Simulation summary

Calculations on hcp Fe (No. 194) (+1.5% uniaxial strain along [11-20]) with rSCAN (remark: doubtful) yield a near-Fermi-level density of states (DOS, window half-width ≈ 0.2 eV) of 1.214 states/eV per atom and a mean magnitude of the group velocity on the Fermi surface of 3.679 10⁵ m/s.

Calculations on PtAuAg2Zn4 (Pmmm) with PBEsol yield a near-Fermi-level density of states (DOS, window half-width ≈ 0.2 eV) of 0.290 states/eV per atom.

Calculations on Mo₃Ru₃Co intermetallic (No. 160) with PBEsol yield a near-Fermi-level density of states (DOS, window half-width ≈ 0.2 eV) of 1.153 states/eV per atom, a spin polarization near the Fermi level of -11.74 % and a highest spin moment of any atom of 0.795 Bohr magnetons.

Calculations on MgIn intermetallic (No. 221) with r2SCAN yield a near-Fermi-level density of states (DOS, window half-width ≈ 0.2 eV) of 0.380 states/eV per atom and a mean magnitude of the group velocity on the Fermi surface of 14.49 10⁵ m/s.

With r2SCAN, we obtain for Ni4SiGe3 (Pm) a near-Fermi-level density of states (DOS, window half-width ≈ 0.2 eV) of 0.266 states/eV per atom.

With r2SCAN, we obtain for Pd₂Ge (palladium germanide) (No. 194) (at 4.5 GPa) a near-Fermi-level density of states (DOS, window half-width ≈ 0.2 eV) of 0.473 states/eV per atom.

Calculations on BaGe (Cmcm) with PBE+D3(BJ) yield a near-Fermi-level density of states (DOS, window half-width ≈ 0.2 eV) of 0.326 states/eV per atom and a mean magnitude of the group velocity on the Fermi surface of 3.911 10⁵ m/s.

With PW91, we obtain for CoPdGe₂ (cobalt palladium germanide) (No. 31) (+3% uniaxial strain along [100], other dimensions held) a near-Fermi-level density of states (DOS, window half-width ≈ 0.2 eV) of 0.419 states/eV per atom, a strain energy E_s of 6.091 meV per atom and a tension-positive uniaxial stress of 4.330 GPa.